Simulation summary

compound  symmetry  method  color coordinate L*  color coordinate a*  b* coordinate in CIELAB colour space  CIELAB chroma C*
C5 Hf6  C2/m  r²SCAN  72  -1  0.00  1
Ru1 Sc3  Cmcm  r²SCAN  77  2  0.00  2
Pd1 Rh4 Ta5  P4/mmm  r²SCAN  80  -4  0.00  4
Ca2 Ge1 Zn2  C2/m  r²SCAN  76  -2  2  3
Nb5GaSi2  I4/mcm  r²SCAN  76  1  1  1
Ti2CuAs3  P-4m2  r²SCAN  74  4  -5  6
Pt2 Sn7 Sr3  Cmmm  r²SCAN  79  0.00  8  8
Mo2 V2 W3  C2/m  r²SCAN  80  2  0.00  2